Within ωB97X-D3(BJ), the transition state of the gas-phase abstraction Rh(MeCp)(chd) + Br → Rh(cyclo[C(CH2)CHCHCHCH])(chd) + HBr (doublet path; chd: 1,3-cyclohexadiene) is found to have a C-H distance (breaking bond) of 1.61 Å, a C-H Mayer bond order (breaking bond) of 0.28, a Br-H distance (forming bond) of 1.54 Å and a Br-H Mayer bond order (forming bond) of 0.72.

Within DD-RSH-CAM, a substitutional Ta impurity at the Zn site in S3SeZn4 in P-43m, No. 215 (alloy with an ordered atomic arrangement) is found to have a zero phonon line (electron capture at charge +2) of 2.28 eV, a relaxation energy (electron capture at charge +2) of 0.35 eV, a mean phonon energy (electron capture at charge +2) of 35 meV, a lower bound on the Huang Rhys factor (electron capture at charge +2) of 9.9, a classical barrier to nonradiative capture (electron capture at charge +2) of 2.66 eV and an emission peak if radiative (electron capture at charge +2) of 1.93 eV.